Computed values

crystal & space group & system & theory & atomic volume [Å^3/atom] \\
\hline
BaCoF$_{6}$ & No. 166 & - & r2SCAN+rVV10 & 13.7 \\
CaMnZnF6 & P312 & - & DFT-PBEsol & 13.4 \\
Ba$_{3}$Nb$_{2}$SnO$_{9}$ & No. 164 & biaxial ε$_{∥}$ = -1%, (10$\bar{1}$0) plane & DFT (r2SCAN) & 13.8 \\
RhAgP$_{2}$O$_{8}$ & No. 12 & biaxial ε$_{∥}$ = +2%, (001) plane & DFT (r2SCAN) & 12.3 \\